When the reaction cyclo[C(CHC)CH(O)CHCCCH]* → cyclo[C(CH)CH(O)CHCCCH]* + C* on Ru(10-11) is calculated with harmonic transition-state theory on RPBE//rev-vdW-DF2, the log10 of the forward rate constant in s⁻¹ at 200 °C is 0.3, the log10 of the forward rate constant in s⁻¹ at 300 °C is 2.5, the log10 of the forward rate constant in s⁻¹ at 400 °C is 4.1 and the base-10 logarithm of the per-site reverse rate constant in s⁻¹ at 300 °C and unit coverages is 0.2.
When the reaction Mo(CH2CHCH2)* → Mo* + CH2CHCH2* on Mo(110) is calculated with harmonic transition-state theory on optB88-vdW//rev-vdW-DF2 (remark: the same calculation in rev-vdW-DF2 missed its lab check on barriers), the log10 of the forward rate constant in s⁻¹ at 200 °C is 7.0, the log10 of the forward rate constant in s⁻¹ at 300 °C is 8.0, the log10 of the forward rate constant in s⁻¹ at 400 °C is 8.6 and the base-10 logarithm of the per-site reverse rate constant in s⁻¹ at 300 °C and unit coverages is 6.6.